With rev-vdW-DF2, we obtain for parallel bilayer InSe with AbbA BccB stacking (sites lettered from the bottom, anions in capitals, in an applied vertical field D/ε0, positive upward, atoms held fixed, steps are vacuum above minus below, without the applied field's own drop) (remark: not checked against measurements) an electrostatic potential step at 2 V/nm of 2958.8 mV.

With DFT-LDA, we obtain for an antiparallel bilayer of HfS2 in AbC AcB stacking (sites lettered from the bottom, anions in capitals, in an applied vertical field D/ε0, positive upward, atoms held fixed, steps are vacuum above minus below, without the applied field's own drop) (remark: not checked against measurements) an electrostatic potential step at 2 V/nm of 1978.1 mV.